Computed values

| Crystal | Case | Method | Remark | Result |
|---|---|---|---|---|
| interstitial H in a non-crystalline In-Al-Zn mixed oxide (In:Al:Zn = 3:1:2 by moles of metal) | 154-atom model no. 1 | HSE06 (relaxed in HSE06) | a learned potential made the glass; the activation energy is too high, to judge by measurements on In-Ga-Zn oxides | long-range migration barrier from the deepest site (charge +1) 1.31 eV |
| adsorbate-free AlN(10-10) | reaction Ti(NMe2)4 → Ti(NMe2)3* + NMe2* (dissociative adsorption), surface cell area 0.93 nm² | r²SCAN+rVV10 | crowded by its periodic images | Ti-N distance at the transition state (a bond that the reaction forms) 3.37 Å; N-Al distance at the transition state (a bond that the reaction forms) 2.58 Å; Ti-N distance at the transition state (a bond that the reaction breaks) 1.99 Å; lower bound on the transition state's imaginary frequency 136 cm-1 |
| layered hexagonal (held flat) ZnO with Y on 12.5% of the cation sites and compensating vacancies on 6.25% of the cation sites | stress-free, one quasi-random Zn39Y6O48 cell | PBEsol | not checked against measurements | lattice constant a 3.450 Å; lattice constant c 4.497 Å |
| diffusion of the Al self-interstitial along the (01-12) twin boundary in corundum Al2O3 | charge +3 | HSE06 | the same calculation in r2SCAN missed its lab check; no finite-size charge correction | migration barrier (along [2-1-10]) 2.77 eV; migration barrier (along [01-1-1]) 2.19 eV; migration barrier in the easiest direction minus the bulk's 0.80 eV |
| bare Ir(111) | band of the bend of CH bonded to two C and Ir (the 3rd highest in wavenumber of 6 such; one mode per cell) at the reacting site after the step Pt(MeCp)Me3 → Pt(MeCp)Me2* + Me*, 1.0 nm² cell | rev-vdW-DF2 | not checked against measurements; other bonds also changed, which the equation doesn't show; the product may have lower forms | infrared intensity (per cell, field normal to the surface) 0.1 km/mol |
| rutile O2Ti | Pd atom occupying a Ti lattice site, charge +1, spin 1/2, about C1 symmetry, nucleus: Pd with 6 O at 1.94 to 1.98 Å, part of the defect, 1.94 Å from the atom with the most spin | PBEsol on HSE06 geometries | transition-metal guests' couplings missed their lab check; a lower, rearranged state exists; the orbital term is left out, and may be large | axial ¹⁰⁵Pd hyperfine coupling b (A∥ = a + 2b) 8.74 MHz |
| ZnO with dual cation substitution by Li (16.7%) and Y (16.7%) in the layered-hexagonal (h-BN-type) phase, layers held planar | relaxed lattice parameters and positions (zero stress), one Zn32Li8Y8O48 SQS, no configurational averaging | HSE06 on r²SCAN+rVV10 geometries | this method missed its lab check | calculated band gap (counting any defect levels) 2.91 eV |
| the reaction Co(PF3)* → Co* + PF3* on Co/Si-terminated CoSi2(110) | - | harmonic transition-state theory on rev-vdW-DF2 | this method missed its lab check on barriers | log10 of the forward rate constant in s⁻¹ (200 °C) 4.2; log10 of the forward rate constant in s⁻¹ (300 °C) 5.7; log10 of the forward rate constant in s⁻¹ (400 °C) 6.7; log10 of the backward rate constant in s⁻¹ (300 °C, per site at unit coverages) 4.1 |
| reaction MoF5(g) + 17/12 Si3H8(g) → MoSi2(s) + 1/4 SiF4(g) + 2 SiF2(g) + 17/3 H2(g) | - | rev-vdW-DF2 | this method missed its lab check, putting depositions too far uphill | electronic reaction energy -4.89 eV; reaction free energy with each gas at 1 bar (200 °C) -7.91 eV; reaction free energy with each gas at 1 bar (300 °C) -8.47 eV; reaction free energy with each gas at 1 bar (400 °C) -9.03 eV |
| Si0.5Ge0.5(100)-(2×1) with one H on each dimer atom, then O added at 3.3 per nm² | recoil ejection of O from the surface, one trajectory with 12.35 eV imparted along the outward normal to O lying 1.36 Å below the uppermost atom and held to the surface by 2 O-Si bonds, 1.22 nm² surface cell at 0 K | r²SCAN molecular dynamics | - | greatest force pulling the O back 5.99 eV/Å; rise of the O at the greatest force 0.89 Å; angle of its flight from the normal (as the O comes clear) 55 degrees; kinetic energy of its lateral motion (as the O comes clear) 0.96 eV; kinetic energy of the slab (as the O comes clear) 1.64 eV; largest displacement in the slab (as the O comes clear) 1.00 Å |
| interstitial H near the interface of nitrided SiO2 on the polar faces of 4H-SiC | 0.2 Å into the amorphous SiO2 from interface 2, the C face, (000-1), of 4H-SiC against nitrided SiO2, bonded to 1 N at charge +1, bonded to 1 C at charge -1, Fermi level at the VBM of 4H-SiC, against H2 molecules | HSE06 | one site in one model; not checked against measurements | formation energy (charge +1) -1.64 eV |
| hydroxylated monoclinic (-111) HfO2 with surface densities of 2.3 × 10¹⁴ cm⁻² terminal OH, 2.3 × 10¹⁴ cm⁻² bridging OH and 2.3 × 10¹⁴ cm⁻² H2O | C atom (in C4F5; bonded to 2 C and F; C-C 1.33 to 1.43 Å, C-F 1.36 Å) of reacted hexafluorobutadiene (split into F (on Hf) and C4F5 (on O)), coverage = 0.76/nm2 | PBEsol ΔSCF on r²SCAN+rVV10 geometries | not checked against measurements; other products may be lower | core-level C 1s binding-energy shift (relative to C bonded to 2 C and F in gaseous C4F6) -1.99 eV |